Calculated properties

Formula, Symmetry, Method, Result
RbCuHfS₃, Cmcm, "an optimally tuned hybrid (PBE-based, with a spin-orbit correction)", calculated smallest vertical gap minus fundamental gap at the optimally tuned hybrid level 0.01 eV
Pd₄Cu₃Si, I4/mmm, r2SCAN, ρ 10.17 g/cm³; energy above the lowest-energy combination of other phases 31 meV atom⁻¹; E_coh 4.42 eV per atom; DOS at EF 0.30 per eV per atom